Computed values

| crystal | space group | theory | DOS near EF (about ±0.4 eV) [states/eV per atom] |
|---|---|---|---|
| PdIrHf₂Si₂ | #14 | optPBE-vdW | 0.459 |